Computed values

GGA-PBEsol run on In2Ga3Sb5 (I-4m2), (100) surface, 6.7 Å film finished: γ_surf = 0.52 J m-2
HSE run on CCrMo2N2(11-20) surface (#187), 5.6 Å thick film (remark: doubtful: it includes the strain energy of another functional's geometry) finished: γ_surf = 2.72 J m-2
PET-MAD-S 1.6 (machine-learned potential) run on BiSc2Se(10-10) surface (#166), 6.9 Å thick film finished: γ_surf = 0.76 J m-2
HSE run on C2Ge3Si4Sn(100) surface (#44), 3.5 Å thick film (remark: doubtful: it includes the strain energy of another functional's geometry) finished: γ_surf = 0.78 J m-2